Computed values

1. Li5NCl2 (R-3m, rhombohedral): PET-MAD-S 1.6 (machine-learned potential) cell volume per atom 14 Å³ per atom
2. Al3P2As (P-4m2, tetragonal), at 4 GPa: WC calculated minimum vertical band gap 1.234 eV
3. Cu2CdSnTe4 (I-42m), +0.75% uniaxial strain along [100]: HSE06 hybrid DFT calculated minimum vertical band gap 0.720 eV, energy relative to the unstrained structure 0.190 meV/atom, uniaxial tensile stress (negative in compression) 0.264 GPa
4. Cd4SSe3 (R3m, rhombohedral): DFT-LDA cell volume per atom 27 Å³ per atom
5. PtCa4 (Pm-3m, cubic): r2SCAN meta-GGA D_calc 3.255 g/cm3, average nearest-neighbour interatomic distance 3.064 Å, lattice constant a 5.660 Å, average nearest-neighbor distance at the 6-coordinate Pt site 2.830 Å
6. Pt2Nb (Immm, orthorhombic), +2% uniaxial strain along [010]: DFT (PBEsol) softest optical mode frequency at q = 0 (negative if unstable) 102.2 cm-1
7. AuBaSi2P3 (P2_1/m, monoclinic): DFT (PBEsol) effective mass of electrons 0.42 m0
8. CuRh2Ge (Fm-3m, cubic): PET-OMat-S (machine-learned potential) cell volume per atom 13 Å³ per atom